{"compound": "an O vacancy holding one H in amorphous In-Sn-Zn oxide (In:Sn:Zn = 4:1:1)", "system": "mean over sites", "method": "HSE06 (relaxed in HSE06)", "remark": "a learned potential made the glass; not checked against measurements; the RPA puts such levels lower in energy; some of its traps are shallow in r2SCAN, and may ionise in a larger cell; leaves out sites that trap nothing; at some sites another trap is over 1 eV lower", "transition level (+1/-1) below Ec [eV]": -1.04}